crystal, space group, system, functional, remark, solute-vacancy binding energy (positive if they attract) [eV]
Ta2C, P-3m1, "vacancy-mediated migration of Y, substituting for Ta, as a complex with a vacant Ta site", RPBE on r²SCAN geometries, not checked against measurements, 1.09